Formula & Space group & Case & Theory & Computed minimum vertical band gap [eV] \\
\hline
Br4 Na1 Tl3 & Cmmm & +2% uniaxial strain along [010] & HSE & 2.816 \\
AuAlS2 & P63/mmc & - & r2SCAN+D4 & 2.202 \\